{"formula": "Sr2SnI6", "sg": "R-3m", "case": "In dopant on a Sn site, on 1 of 4 sublattice sites", "xc": "DD-r2SCANH", "calculated gap between filled and empty levels [eV]": 1.202, "largest spin moment on one atom [μB]": 0.391}
{"formula": "(1 0 0) MoRu4Al3 surface", "sg": "I4/mmm", "case": "10.6 Å slab", "xc": "HSE06", "work function [eV]": 4.83}
{"formula": "Nb2WVS8", "sg": "Pmm2", "xc": "rVV10", "lattice constant a [Å]": 3.294, "lattice constant b [Å]": 12.25, "lattice constant c [Å]": 5.714}
{"formula": "Ir5AuZn6", "sg": "Immm", "case": "neutral Au on the Ir site (site 3 of 3), simulation box of 24 atoms", "xc": "r2SCAN", "mean outward shift of the defect site's first shell of neighbours [Å]": 0.057, "largest shift of a host atom [Å]": 0.065}
{"formula": "(1 0 0) LaVO4 surface", "sg": "P4/nbm", "case": "8.6 Å slab", "xc": "r2SCAN", "electron affinity [eV]": 3.98}
{"formula": "TaSn2S4Se2", "sg": "Cm", "xc": "PET-MAD-S 1.6 (machine-learned potential)", "remark": "doubtful: it includes the strain energy of another functional's geometry", "formation energy [eV per atom]": -0.64}
{"formula": "In3Ga3P2Sb4", "sg": "Cm", "case": "Al dopant on an In site (site 3 of 3), on 1 of 9 sublattice sites", "xc": "PBEsol", "density of states within about 0.4 eV of the Fermi level [states/eV per atom]": 0.116}
{"formula": "TaW6Al", "sg": "P4/mmm", "case": "Ge substituting for Al, 1 in 4", "xc": "r2SCAN", "density of states within about 0.4 eV of the Fermi level [states/eV per atom]": 0.643}
{"formula": "Ti4CP2N", "sg": "P-3m1", "case": "S substituting for P, 1 in 8", "xc": "mBEEF", "remark": "doubtful: it includes the strain energy of another functional's geometry", "substitution energy [eV]": -0.94}
{"formula": "CaPbMo2O8", "sg": "I-4", "xc": "r2SCAN", "mean electron effective mass [electron masses]": 2.12}
{"formula": "Ca5Ga3", "sg": "Fmmm", "xc": "r2SCAN+SOC", "density of states within about 0.4 eV of the Fermi level [states/eV per atom]": 0.740}
{"formula": "(1 1 0) Sc4RhPd3 surface", "sg": "P4/mmm", "case": "6.8 Å slab", "xc": "r2SCAN", "remark": "doubtful", "density of states within about 0.2 eV of the Fermi level [states/eV per atom]": 0.671}
{"formula": "(0 1 0) Hg2ZnSeTe2 surface", "sg": "Cm", "case": "4.4 Å slab", "xc": "PBEsol+D3", "ionization potential [eV]": 5.30}
{"formula": "(0 0 1) YZr2N3 surface", "sg": "I4/mmm", "case": "13.9 Å slab", "xc": "HSE06", "density of states within about 0.2 eV of the Fermi level [states/eV per atom]": 0.215}
{"formula": "NbMoN", "sg": "P4/nmm", "xc": "HSE06", "calculated band gap [eV]": 0.00}
{"formula": "PuB12", "sg": "Fm-3m", "case": "(001) surface, 7.4 Å film", "xc": "HSE06", "work function [eV]": 5.27}
{"formula": "(1 0 0) CaMgGa3 surface", "sg": "I-4m2", "case": "4.2 Å slab", "xc": "r2SCAN+D4", "surface energy [J/m²]": 0.95}
{"formula": "Ti2TaMo3", "sg": "P4mm", "xc": "HSE06", "density of states within about 0.2 eV of the Fermi level [states/eV per atom]": 0.907}
{"formula": "Rh", "sg": "Fm-3m", "case": "Ru on a lattice site, on 1 of 27 sublattice sites", "xc": "vdW-DF-C09", "density of states within about 0.4 eV of the Fermi level [states/eV per atom]": 1.361}
{"formula": "Fe4Pd2Pt3", "sg": "Fmm2", "xc": "HSE06", "density of states within about 0.4 eV of the Fermi level [states/eV per atom]": 0.335, "spin polarisation near the Fermi level [%]": -34.36}
{"formula": "TaNbW2C3", "sg": "R3m", "case": "neutral W vacancy defect (3-fold site), relative to the pure elements, supercell of 28 atoms", "xc": "BEEF-vdW", "remark": "doubtful: it includes the strain energy of another functional's geometry", "formation energy [eV]": 2.05}
{"formula": "Na2LiCoH6", "sg": "Fm-3m", "xc": "PBEsol", "calculated smallest direct gap [eV]": 1.804}
{"formula": "Ti2Rh", "sg": "I4/mmm", "case": "(110) surface, 8.6 Å film", "xc": "r2SCAN+D3(BJ)-ATM", "surface energy [J/m²]": 2.54}
{"formula": "(1 0 0) HgGeSe surface", "sg": "Pmn21", "case": "11.6 Å slab", "xc": "PBEsol+D3(BJ)", "electron affinity [eV]": 4.43}
{"formula": "Y5P4S", "sg": "I4/m", "xc": "HSE06", "remark": "doubtful: it includes the strain energy of another functional's geometry", "formation energy [eV per atom]": -2.00}
{"formula": "Ti2TaW2N5", "sg": "P3m1", "case": "neutral Ta vacancy, 40-atom cell, from the pure elements", "xc": "PBEsol", "formation energy [eV]": 2.54}
{"formula": "Fr2ZnTe2", "sg": "C2/c", "case": "As substituting for Te, 1 in 12", "xc": "r2SCAN+D3(BJ)-ATM", "net spin moment of the cell [μB]": 1, "largest spin moment on one atom [μB]": 0.417}
{"formula": "Hf2Rh2In", "sg": "P4/mbm", "case": "(100) surface, 11.3 Å film", "xc": "PBEsol", "work function [eV]": 3.79}
{"formula": "Sr4Pd4Au4As4Bi3Sb", "sg": "I4mm", "xc": "SevenNet-0 (machine-learned potential)", "highest zone-centre vibration of the computed cell [cm⁻¹]": 183.7, "energy of mixing from SrPdAuAsSb and SrPdAuAsBi in the P4/nmm structure [meV/atom]": -8.214}
{"formula": "YCu6Ga6", "sg": "C2/m", "case": "Si dopant on a Ga site (site 3 of 3), on 1 of 12 sublattice sites", "xc": "r2SCAN", "substitution energy [eV]": 0.34}
{"formula": "Ga7N2P2As3", "sg": "P1", "case": "neutral P on the N site (site 1 of 2), relative to the pure elements, supercell of 28 atoms", "xc": "SevenNet-0 (machine-learned potential)", "formation energy [eV]": -0.78}
{"formula": "RuCo2Pt2Al5", "sg": "Amm2", "xc": "r2SCAN+rVV10", "remark": "doubtful: it includes the strain energy of another functional's geometry", "formation energy [eV per atom]": -0.76}